DFT results

r2SCAN+rVV10 predicts that a Si dopant on an O site (SiO) in barium tungstate in C2/c (substitution level 1/16) has an energy of substitution of 7.64 eV.
SG4 predicts that a Cd dopant on an Au site (CdAu) in AgAuZr2 in I4/mmm (substitution level 1/8) has an energy of substitution of 0.84 eV.